Calculated properties

ilmenite ZnSnO3(11-20), 5.3 Å thin film by r2SCAN → ionization energy 7.1 eV
monoclinic CsSiP2O7F (P21), Si-site Ga, 1/4 substitution by r2SCAN+rVV10 → total spin moment per cell 1 μB, highest spin moment of any atom 0.097 μB
monoclinic PdSO4 (C2/c), O-site P (site 2 of 2), 1/32 substitution by DD-RSH-CAM → calculated largest Eg near the Fermi energy 3.797 eV, calculated E_LUMO − E_HOMO 3.797 eV, total spin moment per cell 1 μB, highest spin moment of any atom 0.394 μB
cubic Cs2TaBr6(110) (Fm-3m), 3.8 Å thin film by HSE06 → E_vac − EF 3.7 eV
SrNiGe2 (Cmcm) by r2SCAN → calculated band-gap energy 0.0 eV
monoclinic TiMoSe4 (C2/m), ultrathin sheet, 1 monolayer by HSE03 → density of states N(E) averaged over approximately EF ± 0.2 eV 0.344 states/eV per atom
monoclinic KPO2H2 (C2/c) by HSE06 → unit cell dimension a 7.353 Å, cell parameter along the b axis 7.477 Å, c 7.239 Å
Sc2FeCo3, film, in (10-10) orientation,, film thickness ~8 Å, plane indexed on the ordered lattice, Zr replacing the outermost Sc atoms by PBEsol → mean nearest-neighbour (NN) spacing 2.477 Å, geometric thickness (center to center of the outermost atoms) 7.036 Å, separation between a replacement atom and the closest atom in the rest of the thin film 2.704 Å
monoclinic Cd2HgSe2Te(010) (Cm), 6.6 Å thin film by HSE06 → E_vac − E_CBM 3.9 eV
orthorhombic TiNbW2N4 (Pmm2), neutral vacant W site (site 2 of 2), 32-atom supercell by r2SCAN → average outward displacement of the defect's nearest neighbors 0.087 Å, maximum host-atom displacement 0.110 Å
tetragonal Ta8Nb (I4/mmm), neutral antisite Nb on the Ta sublattice (next to 8 Ta), supercell of 27 atoms, under niobium-rich conditions by PBEsol → defect formation energy 0.0 eV
rhombohedral AuSn2Sb (R-3m) by OFR2 → density of states N(E) averaged over approximately EF ± 0.2 eV 0.414 states/eV per atom, mean magnitude of the group velocity on the Fermi surface 9.887 10⁵ m/s
B3N2As (I-4m2), (100) surface, 4.2 Å film by r2SCAN → calculated band-gap energy 0.0 eV
RuIr3 (Pm-3m) by r2SCAN → unit cell dimension a 3.828 Å
monoclinic La8Sb4AsS3 (C2/m) by MACE-MPA-0 (machine-learned potential) → isotropic aggregate VS 2.377 km s⁻¹, Debye temperature derived from elastic moduli 251.1 K
Eu2CN2Cl2 (C2/m), (100) surface, 4.7 Å film by HSE12 → highest spin moment of any atom 6.825 μB
tetragonal PaCl4(001) (I41/amd), 11.2 Å thin film by HSE06 → ionization energy 6.1 eV
β-TaNO (P21/c), Ta-site Cr, 1/8 substitution by HSE06 → unit cell dimension a 4.951 Å, cell parameter along the b axis 4.992 Å, c 5.125 Å, average distance from the impurity site to the 7 nearest atoms 2.020 Å, volume change per atom -1.899 %
tetragonal UCu2Ge2 (I4/mmm), Ge-site Zn, 1/10 substitution by PBEsol → substitutional energy 0.7 eV
orthorhombic ordered Sn0.5Ge0.5Te (Cmcm) by r2SCAN+rVV10 → density 6.263 g/cm^3, mean nearest-neighbour (NN) spacing 2.870 Å, unit cell dimension a 6.139 Å, cell parameter along the b axis 12.61 Å, c 6.117 Å, average distance from Ge to its 6 nearest neighbors 3.041 Å
rock-salt InAs (Fm-3m), neutral Fe interstitial, 32-atom supercell by HSE06 → density of states N(E) averaged over approximately EF ± 0.4 eV 0.380 states/eV per atom, spin polarisation of the electronic states near the Fermi level 9.59 %, total spin moment per cell 4.075 μB, highest spin moment of any atom 3.198 μB
YIrZn4 (F-43m), neutral Zn-on-Ir antisite, 24-atom cell by r2SCAN → average outward displacement of the defect's nearest neighbors 0.014 Å, maximum host-atom displacement 0.025 Å
TaWMo2 (Imm2), (010) surface, 4.5 Å film by HSE06 (remark: doubtful: it includes the strain energy of another functional's geometry) → surface energy σ 3.3 J/m²
hexagonal Ti4ZnInN2 (P-6m2), neutral vacant In site, 32-atom supercell by r2SCAN+D3(BJ) → density of states N(E) averaged over approximately EF ± 0.4 eV 0.542 states/eV per atom